First-principles data

At the LDA level, monoclinic ordered Ge0.5Si0.5O2 in P2/m, monoclinic (remark: doubtful: it includes the strain energy of another functional's geometry) shows a total energy with respect to the Pmn21-ordered phase of -3.267 meV/atom.

According to LDA, BaSrTi2O6 in Fm-3m (+1.2% biaxial strain in the (110) plane) has a crystal density of 5.711 g/cm3, a ⟨d_NN⟩ of 2.118 Å, a minimum first-shell distance around Ti of 1.958 Å, a maximum distance from Ti to its first-shell neighbors of 1.977 Å and an ε_⊥ (normal to the (110) plane) of -0.735 %.

At the LDA level, Mg3ZnS4 in C2/m (+2.4% biaxial strain in the (010) plane, other dimensions held) shows an effective mass of electrons of 0.31 mₑ.

According to PBE, tetragonal Rb2Hf2O5 in P4/mmm, tetragonal has a ΔH_f of -2.77 eV/atom.

According to HSE06@PBE, monoclinic ZrPtS4 in P2/m, monoclinic has a calculated E_gap of 1.24 eV.

At the MACE-MPA-0 (machine-learned potential) level, trigonal Tl2BiAsSnS6 in P3, trigonal shows an elastic stiffness coefficient c44 of 6.58 GPa, a Poisson's ratio (Voigt–Reuss–Hill average) of 0.312, a speed of sound (longitudinal, polycrystalline) of 2.619 km/s, a shear sound speed (polycrystalline) of 1.370 km/s and a Debye temperature from elastic wave velocities of 150.4 K.

According to PBE+D3(BJ), tetragonal SnZnO2 in P4mm, tetragonal has a directional harmonic mean hole mass ⟨1/m_h*⟩⁻¹ of 1.166 mₑ, an elastic stiffness coefficient c11 of 90.41 GPa, an elastic stiffness coefficient c12 of 90.67 GPa, an elastic stiffness coefficient c13 of 14.89 GPa and an elastic stiffness coefficient c33 of 21.27 GPa.

At the MACE-MPA-0 (machine-learned potential) level, trigonal Ce2YScO6 in P3m1, trigonal (+3% shear deformation between [0001] and [1-100]) shows a strain energy of 2.588 meV/atom and a shear stress component of 2.001 GPa.

At the LDA level, a freestanding sheet of ordered As2S1.5Se1.5 shows a valence band maximum below the vacuum level of 5.78 eV.

At the PBEsol level, CrTiNbN3 in P3m1 (-2% biaxial strain in the (0001) plane) shows an average volume per atom of 9.2 A^3/atom.

According to RPBE, monoclinic Mg2ZnSi2 in P2/c, monoclinic (remark: doubtful) has a density of states within about 0.2 eV of the Fermi energy of 0.175 states/eV per atom.

According to MACE-MPA-0 (machine-learned potential), double perovskite MgBa2TeO6 has a ΔH_f of -2.42 eV/atom.